{"compound": "monoclinic zirconia", "system": "complex of a substitutional F impurity at the O site and a substitutional Mg impurity at the Zr site, charge 0, spin 1/2, on the O site with 3 Zr at a mean 2.09 Å, about C1 symmetry, nucleus: Zr with 7 O at 2.05 to 2.25 Å, 2.25 Å from the atom with the most spin", "method": "PBEsol on HSE06 geometries", "remark": "this charge is never the stable one; the isotropic part lacks core polarization", "b(⁹¹Zr) (axial hf coupling, A∥ = a + 2b) [MHz]": 0.19}